{"compound": "InP(110) covered by NbRuSb(110)", "method": "r2SCAN+rVV10", "work of separation (WoS) [J/m2]": 2.23, "shortest film–substrate distance [Å]": 2.35, "interface dipole Δ [eV]": 0.182}
{"compound": "Al₄C₃(0001) covered by MgAl₂C₂(0001)", "method": "r2SCAN+rVV10", "work of separation (WoS) [J/m2]": 2.88, "shortest film–substrate distance [Å]": 2.13, "interface dipole Δ [eV]": 0.294}
{"compound": "Fm-3m Ag(110) on I222 Ag2BaSnS4(100)", "method": "r2SCAN+rVV10", "remark": "this method failed a lab check: work of separation", "work of separation (WoS) [J/m2]": 0.864}
{"compound": "RbAlF₄(100) covered by HoHg(110), coincidence cell 4", "method": "r2SCAN+rVV10", "remark": "this method failed a lab check: work of separation", "work of separation (WoS) [J/m2]": 0.706}